First-principles data

| compound | space group | case | theory | remark | γ_surf [J/m2] |
|---|---|---|---|---|---|
| hexagonal Ba3BiBO3 | No. 194 | (10-12) surface plane | r²SCAN+rVV10 | - | 0.78 |
| ottemannite Sn2S3 | No. 62 | (102) surface plane | r²SCAN+rVV10 | - | 0.31 |
| trigonal Y3SbAs2 | No. 164 | (01-12) surface plane | r²SCAN+rVV10 | - | 0.82 |
| cubic Hf2ReCu | No. 225 | (110) surface plane | r²SCAN+rVV10 | - | 2.44 |
| Ca5HO4 | I4/m | (101) surface | r²SCAN+rVV10 | - | 0.64 |
| ScS2 | Immm | (011) surface | PBE | - | 0.19 |
| shandite-type Pd3Tl2S2 | - | (0001) surface plane | r²SCAN+rVV10 | - | 0.53 |
| hexagonal Rb2Pt3Tl4Pb | No. 191 | (0001) surface plane | r2SCAN | - | 0.03 |
| NiAs-type PtBi | - | (11-20) surface plane | PBE | - | 0.61 |
| CsAu4Sn3 | P4/mmm | (101) surface | PBE | perhaps lowered by a distortion | 0.22 |
| C15 LuRh2 | Fd-3m | (100) surface, another cut | PBE | - | 1.93 |
| CsAcRh4As4 | P4/mmm | (001) surface, another cut | r²SCAN+rVV10 | - | 0.69 |
| hexagonal BaBeSi | No. 194 | (0001) surface plane | PBE | - | 0.80 |
| half-Heusler TiRhSb | F-43m | (100) surface | r²SCAN+rVV10 | may be polar | 2.19 |
| tetragonal TbFe2Si2 | No. 139 | (103) surface plane | r2SCAN | - | 1.63 |
| cubic LuIrPo | No. 216 | (111) surface plane | r²SCAN+rVV10 | - | 1.40 |